DFT results

- monoclinic N2Se3O2 (C2/c, No. 15): rVV10 (remark: doubtful) a-axis length 16.15 Å